## TlCuSnN2 [P-4m2]
DFT (LDA) results
calculated E_gap: 0.0 eV

## RuCu [P4/mmm]
DFT-r2SCAN results
calculated E_gap: 0.0 eV

## TaMoSe₄ [P3̄m1], +1.5% (0001) biaxial strain
PBE+D3(BJ) results
calculated E_gap: 0.0 eV

## W₄S₇Te [Cm], +0.8% uniaxial deformation along [100]
vdW-DF2 results
calculated E_gap: 0.9 eV

## BaPbNb₂O₆ [P4mm], +2% (001) biaxial strain
SCAN results
calculated E_gap: 0.0 eV

## Si2CGe [P3m1], -2.4% uniaxial strain along [0001]
DFT (LDA) results
calculated E_gap: 0.0 eV

## LaYO₃ [P3̄m1]
DFT-HSE06 results
calculated E_gap: 5.5 eV

## K₂TaNbO₆ [C2]
HSE06@PBE results
calculated E_gap: 5.8 eV
experiment: KTa0.5Nb0.5O3 (alloy): band gap = 3.6 eV

## Hg₂STe [P4/mmm]
DFT-HSE06 results
calculated E_gap: 0.0 eV

## Mg₈S₃Se₃Te₂ [P3m1]
HSE06@PBE results
calculated E_gap: 2.3 eV

## NaLaTiTaO₆ [F4̄3m]
DFT-PBEsol results
calculated E_gap: 0.0 eV

## LiOH [P4/nmm], -1.6% uniaxial deformation along [110]
PBE0@PBE results
calculated E_gap: 6.9 eV

## SrCaZr2O6 [Imm2]
DFT (LDA) results
calculated E_gap: 3.7 eV

## Mg₂GeSiN₄ [Pc], at 2.5 GPa
DFT-PBEsol results
calculated E_gap: 3.5 eV

## Ca₃Ag₃P₂Sb [P6̄]
r2SCAN+D3(BJ) results
calculated E_gap: 0.0 eV

## Mg₂SSe [P4̄m2], +3.6% (001) biaxial strain
GW (G₀W₀@PBEsol) results
calculated E_gap: 4.0 eV